First-principles data

MgNiPt4Ga2 in P4/mmm
functional: r2SCAN meta-GGA
⟨V_Bader⟩(Mg): 4.8 Å3
⟨V_Bader⟩(Ni): 10.4 Å3
⟨V_Bader⟩(Pt): 19.1 Å3
⟨V_Bader⟩(Ga): 11.1 Å3